## FeN, (110) thin film, approximately 9 Å thick
PBE results
density of states within about 0.2 eV of the Fermi level: 0.673 states/eV per atom

## hexagonal antiperovskite Ba3NSb
r2SCAN results
volume: 33.3 Å³ per atom